{"compound": "Zr4Hf2C3Sb3", "space_group": "C2/c", "method": "r²SCAN", "volume [Å³ per atom]": 18}